First-principles data

Task: estimate the HSE06 result for a neutral Tl-on-Zr antisite defect in CdF7TlZr in #63 (vs. pure elements, 40 atoms/cell) (remark: doubtful: it includes the strain energy of another functional's geometry).
Answer: formation enthalpy 12.87 eV

Q: What does HSE06 give for the (10-10) surface of MnIr3Al2 in P-3m1 (11.0 Å film)?
A: The calculated energy band gap is 0.00 eV.

Task: estimate the optPBE-vdW result for Cd at the Ti position in lithium niobate-type magnesium titanate (1 out of 8).
Answer: total magnetization of the cell 1.999 μ_B and largest local magnetic moment (spin contribution) 0.257 μ_B

Q: What does HSE06 give for the (100) surface of CdSe in Pmmn (6.5 Å film)?
A: The calculated energy band gap is 2.30 eV.
Measurements on bulk CdSe (phase not stated) find a band gap of 1.74 eV (bulk material).

Q: What does BEEF-vdW give for Ru3ScSn2 in #164?
A: The electronic density of states near the Fermi level (within about 0.4 eV) is 0.491 states/eV per atom.

Q: What does r2SCAN give for Ge substituting for Al in Na3AlF6 in P21/c (1 in 4)?
A: The total magnetization of the cell is 1 μ_B and the largest local magnetic moment (spin contribution) is 0.304 μ_B.

Task: estimate the PBEsol result for the (101) surface of MnPt4Ni5 in P4/m (9.2 Å film).
Answer: net spin moment 0.81 μ_B/atom

Task: estimate the PET-MAD-S 1.6+D3(BJ) (machine-learned potential) result for Fr2ThI6 in P-3m1.
Answer: ΔEf -1.88 eV/atom

Task: estimate the r2SCAN result for FeNi3 in #129.
Answer: unit-cell edge length a 2.464 Å and c 14.28 Å

Q: What does PBEsol give for AuBaSbTe3 in #11?
A: The Debye temperature ΘD from the average sound velocity is 165.4 K.

Q: What does WC give for the (11-20) surface of ScSH in P-6m2 (3.5 Å film)?
A: The electron affinity χ is 5.54 eV.

Task: estimate the HSE06 result for Hf2O8TiW(100) surface in #35 (10.0 Å thin film) (remark: doubtful: it includes the strain energy of another functional's geometry).
Answer: surface energy per unit area 0.97 J/m^2

Q: What does r2SCAN give for Hf at the Ti position in AlRh4TiZn2 in #123 (1 out of 4) (remark: doubtful)?
A: The energy of substitution is -0.11 eV.

Task: estimate the LDA result for a neutral Te-on-Se antisite defect in a sheet of SeTeZr (48-site supercell).
Answer: workfunction 5.20 eV

Q: What does r2SCAN give for vanadium at the Zr position in HfOZr in #14 (1 out of 8)?
A: The electronic density of states near the Fermi level (within about 0.4 eV) is 0.377 states/eV per atom.

Task: estimate the SevenNet-0 (machine-learned potential) result for Y at the In position (site 2 of 2) in bixbyite indium oxide (1 out of 16).
Answer: energy of substitution -4.77 eV